First-principles data

| formula | space group | system | theory | result |
|---|---|---|---|---|
| tetragonal Pd4NiCu3 | #123 | cobalt at the copper position (site 2 of 3), 1 in 12 | r2SCAN | density of states within about 0.4 eV of the Fermi level 0.671 states/eV per atom; spin polarisation near the Fermi level -51.42 %; net spin moment of the cell 8.836 μB; largest spin moment on one atom 2.332 μB |
| tetragonal CaAuPb2 | #129 | - | LDA | density of states within about 0.4 eV of the Fermi level 0.479 states/eV per atom |
| 6R-tantalum disulfide | #160 | iodine at the sulfur position (site 4 of 4), 1 in 16 | optB88-vdW | density of states within about 0.4 eV of the Fermi level 0.565 states/eV per atom |
| trigonal TaNbN2 | #164 | - | vdW-DF3-opt1 | density of states within about 0.4 eV of the Fermi level 0.296 states/eV per atom |
| tetragonal TaPd5Zn4 | #123 | - | r2SCAN | density of states within about 0.4 eV of the Fermi level 0.323 states/eV per atom |
| hexagonal TiPtAl | #194 | neutral platinum vacancy, 36-atom cell | r2SCAN | density of states within about 0.4 eV of the Fermi level 0.702 states/eV per atom |
| InSb-IV | Cmcm | Te substituting for In (site 2 of 2), 1 in 12 | vdW-DF-cx | density of states within about 0.4 eV of the Fermi level 0.421 states/eV per atom |
| trigonal Sn2S3Te | #156 | neutral sulfur vacancy (site 4 of 6), 48-atom cell | r2SCAN+D3(BJ) | density of states within about 0.4 eV of the Fermi level 0.201 states/eV per atom |